We ran SevenNet-0 (machine-learned potential) on rhombohedral CdSiO$_{3}$ (cadmium metasilicate) in R$\bar{3}$ and found that its softest optical mode frequency at q = 0 (negative if unstable) is 108.2 1/cm. We ran DFT (LDA) on orthorhombic ScNi$_{4}$Pb in Cmmm and found that its softest optical mode frequency at q = 0 (negative if unstable) is -55.40 1/cm. When Si4GeSn3 in Pmm2 (+1.6% biaxial strain in the (010) plane, other dimensions held) is calculated with DFT-HSE06, the softest optical mode frequency at q = 0 (negative if unstable) is 71.71 1/cm. We ran PET-OMat-S (machine-learned potential) on trigonal MgPb$_{2}$SSe$_{2}$ in P3m1 and found that its softest optical mode frequency at q = 0 (negative if unstable) is 43.91 1/cm.